Computed values

compound  symmetry  method  remark  result
InGeAsS  P3m1  mBEEF  doubtful: it includes the strain energy of another functional's geometry  energy of formation -0.32 eV/atom
AlGaSc  Pmma  PBEsol  -  bulk modulus 90 GPa